optB86b-vdW predicts that Cu2STe in P4mm has a density of states within about 0.2 eV of the Fermi level of 0.593 states/eV per atom and a mean Fermi velocity of 4.540 10⁵ m/s.

r2SCAN predicts that the (110) surface of CsCl-type IrAl (slab thickness = 16.9 Å) has a density of states within about 0.2 eV of the Fermi level of 0.220 states/eV per atom.

PBE gives the (100) surface of VTiGe2 in Immm (slab thickness = 5.3 Å) a density of states within about 0.2 eV of the Fermi level of 1.085 states/eV per atom.

PBEsol gives YNi2B2C in I4/mmm a density of states within about 0.2 eV of the Fermi level of 0.479 states/eV per atom.

LDA gives the (010) surface of ScNbSi2 in Pmc2_1 (slab thickness = 10.4 Å) a density of states within about 0.2 eV of the Fermi level of 0.690 states/eV per atom.

revPBE predicts that the (10-10) surface of hcp Pd in P63/mmc (18.8 Å film) has a density of states within about 0.2 eV of the Fermi level of 2.195 states/eV per atom.

revPBE gives the (001) surface of TiSi2-type TiGe2 (slab thickness = 11.0 Å) a density of states within about 0.2 eV of the Fermi level of 0.751 states/eV per atom.

r2SCAN gives the (001) surface of CoNiSi4 in C2/m (19.3 Å film) a density of states within about 0.2 eV of the Fermi level of 0.269 states/eV per atom.

LDA gives the (100) surface of Cd2SSe in P4/nmm (10.0 Å film) a density of states within about 0.2 eV of the Fermi level of 0.079 states/eV per atom.

r2SCAN gives the (010) surface of ZrTa3C4 in P2_1/m (slab thickness = 4.8 Å) a density of states within about 0.2 eV of the Fermi level of 0.490 states/eV per atom.

PBE predicts that a (100) film of NbSiAs (about 10 Å thick, with Ge for the outermost As) has a density of states within about 0.2 eV of the Fermi level of 0.549 states/eV per atom.

rev-vdW-DF2 predicts that a sheet of 4H-NbSe2 in P-6m2 (4 layers) has a density of states within about 0.2 eV of the Fermi level of 0.924 states/eV per atom.